compound  case  method  remark  largest deviation of a cell angle from 90° [degrees]
rock-salt-structured MgO with Mg-site Be substitution (6 in 16 f.u.)  single stress-free SQS cell, P1, axes apc ≤ bpc ≤ cpc  DFT-PBEsol  not checked against measurements; the rock-salt cell is probably only metastable; the rock-salt cell is far from its ideal form  7.1